First-principles data

Rh$_{2}$Sb (Pnma), neutral Sb antisite on the Rh site (site 2 of 2), 24-site supercell, μ_Rh at the Rh-rich limit by PET-MAD-S 1.6 (machine-learned potential) → formation energy E$_{f}$ 4.1 eV